I-precovered Mo(110) (5.3 I per nm²) with adsorbed NH2NH, surface cell area 1.12 nm²
functional: rev-vdW-DF2
remark: this method missed its lab check on clean surfaces
E_f (vs. NH3(g), H2(g)): 0.19 eV
E_ads − E_ads(clean surface), positive if weaker: 0.57 eV

adsorbed Ru(C6H6) on Al/Ru-terminated RuAl(110)
functional: rev-vdW-DF2
remark: this method missed its lab check
formation energy, ΔE_form, using solid Ru, CH4 gas and H2 gas as references: 5.77 eV

a Ge vacancy near the interface of SiO2 on Si0.75Ge0.25(110) strained to Si, 2.9 Å into the Si0.75Ge0.25 from interface 1, at a site bonded to 1 Ge + 3 Si, Fermi level at the VBM of Si0.75Ge0.25, against Ge
functional: HISS
remark: one site in one model; not checked against measurements
formation energy, charge state -1: 4.76 eV
formation energy, charge state -2: 5.88 eV

CH3CHC on aluminum-terminated D0₂₃-structured ZrAl3(110)
functional: optB88-vdW//rev-vdW-DF2
remark: the same calculation in rev-vdW-DF2 missed its lab check
E_f (vs. CH4(g), H2(g)): 2.72 eV

O vacancy near the Al2O3/Ga-terminated GaAs(001) interface, 4.7 Å into the amorphous Al2O3 from interface 2, the lower cation-terminated (001) face of GaAs against Al2O3, at a site bonded to 4 Al, Fermi level at the VBM of GaAs, against O2 molecules
functional: DFT-r2SCAN
remark: one site in one model; includes a wider rearrangement of the stack; not converged with the cell's size; a lower structure may be missing; not checked against measurements
formation energy, charge state +2: 4.93 eV

Al(C2H5)Cl adsorbed on Al/Cu-terminated η2-CuAl(001) (axes b < c < a)
functional: RPBE//rev-vdW-DF2
remark: the same calculation in rev-vdW-DF2 missed its lab check
formation energy w.r.t. Al(s) + CH4(g) + HCl(g) + H2(g): -0.03 eV

adsorbed PF2 on Co/Si-terminated CoSi2(110)
functional: RPBE//rev-vdW-DF2
remark: the same calculation in rev-vdW-DF2 missed its lab check
formation energy w.r.t. HF(g) + PH3(g) + H2(g): -0.90 eV

germanium vacancy close to the interface between SiO2 and Si0.5Ge0.5(001) strained to the Si lattice constant, 3.3 Å into the Si0.5Ge0.5 from interface 2, site bonded to 2 Ge and 2 Si, Fermi level set to the Si0.5Ge0.5 valence-band maximum, relative to Ge
functional: DFT-HSE06
remark: one site in one model; not checked against measurements
formation energy, charge state 0: 3.63 eV

SiHI2 adsorbed on the Ru/Si-terminated (110) facet of RuSi with CsCl-type structure at an Si precoverage of 14.4 per nm², surface cell area 0.97 nm²
functional: rev-vdW-DF2
remark: this method missed its lab check on clean surfaces
formation energy w.r.t. HI(g) + SiH4(g) + H2(g): -2.24 eV
E_ads − E_ads(clean surface), positive if weaker: 1.26 eV

SiH3SiHSiH3 adsorbate on a tetragonal MoSi2(112) slab with Si termination and a pre-existing Cl adlayer of 8.1 atoms nm⁻², surface cell area 1.24 nm²
functional: RPBE//rev-vdW-DF2
remark: the same calculation in rev-vdW-DF2 missed its lab check on clean surfaces; the surface itself rearranges; the layer rearranges into a higher form than its reference, and a lower one may exist; the layer has a lower arrangement that the search missed; may include a further rebuilding of the surface
E_f (vs. SiH4(g), H2(g)): 1.02 eV
E_ads − E_ads(clean surface), positive if weaker: 1.30 eV

Al(C2H5)3Cl adsorbed on the (10-11) facet of Ni2Al3 with Al as the terminating layer
functional: RPBE//rev-vdW-DF2
remark: the same calculation in rev-vdW-DF2 missed its lab check
formation energy w.r.t. Al(s) + CH4(g) + HCl(g) + H2(g): 3.06 eV

C on Si's site near the interface of nitrided SiO2 on the polar faces of 4H-SiC, 0.9 Å into the amorphous SiO2 from interface 2, the C face, (000-1), of 4H-SiC against nitrided SiO2, at a site bonded to 1 C + 3 O, Fermi level at the VBM of 4H-SiC, against graphite and Si
functional: DFT-r2SCAN
remark: one site in one model; includes a wider rearrangement of the stack; not converged with the cell's size; not checked against measurements
formation energy, charge state +2: 6.55 eV